Calculated properties

With PBEsol, we obtain for Mn6RuPtN2 (P4/mmm) (-0.75% biaxial strain in the (001) plane) (remark: doubtful) an εzz (z normal to the (001) plane) of 0.371 %.